DFT results

| formula | functional | remark | result |
|---|---|---|---|
| film of Rh(001) on fluorite-structured CaF2(111) | r2SCAN+rVV10 | this method failed a lab check: a work of adhesion's change between two substrates | ideal work of separation 0.570 J m-2; adhesion energy Wad (capped at twice the metal's surface energy) 0.574 J m-2; equilibrium contact angle 144 degrees |
| CuNbO3(110) [C2/m] with an Au(100) [Fm-3m] overlayer | r2SCAN+rVV10 | this method failed a lab check: work of separation | ideal work of separation 0.976 J m-2 |